In experiments on LiO (P63/mmc), the formation enthalpy is -151.2 kcal/mol for Li2O2 (298 K). According to r2SCAN meta-GGA, Föppl-structure lithium peroxide (started as P63/mmc) has a ΔE_f of -1.6 eV atom⁻¹. According to SevenNet-l3i5 (machine-learned potential), Ag2Al6CoRu [P3m1, #156] has a mean atomic volume of 16 Å³/atom. According to DFT-LDA, a sheet of ScAlCl6 (remark: doubtful) has a hole conductivity effective mass (directional harmonic mean) of 0.949 m0. At the mBEEF level, As4GeSiZn2 [I-42m, #121] (remark: doubtful: it includes the strain energy of another functional's geometry) shows a ΔE_f of -0.2 eV atom⁻¹.